Calculated properties

PtTeF2 (P2_1/m)
functional: LDA
calculated min. direct gap: 1.397 eV

InAl3B2Sb6 (P3m1)
functional: r2SCAN
E_form: 0.1 eV atom⁻¹